Computed values

Li3AgAuF5 (space group Imm2) by PBE (remark: doubtful: it includes the strain energy of another functional's geometry) => mixing energy relative to Li₃Ag₂F₅ and Li₃Au₂F₅ in the Immm structure 23.91 meV atom⁻¹